[HISS] Sr2V2O7, (110) surface slab, film thickness ~12 Å, plane indexed on the ordered lattice, Se replacing the outermost O atoms: calculated band gap = 3.6 eV
[HSE] Ag3Zn3In (P63/m), (0001)-oriented surface, slab thickness = 4.6 Å: calculated band gap = 0.0 eV